| crystal | functional | remark | Si-I bond length within the adsorbate [Å] |
|---|---|---|---|
| SiIOCH(CH₃)₂ on Si/Ti-terminated Ti₅Si₃(0001) | rev-vdW-DF2 | the program warned about an electronic state | 2.65 |